[LAK on r2SCAN geometries] low-density a-InGaZnO4 (ρ = 4.75 g/cm³), O atom (bonded to 2 In and 1 Ga; 3.79 Å from the defect) at an O vacancy holding two H (charge +2; as one H on metal and a hydroxyl; the missing O was bonded to 1 In and 3 Zn; nearest metals Zn at 1.9 Å, In at 1.9 Å, Zn at 2.0 Å, Zn at 3.1 Å and Zn at 3.2 Å) (remark: such values missed their lab check; a learned potential made the glass): ¹⁷O quadrupole coupling constant (C_Q) = 5.36 MHz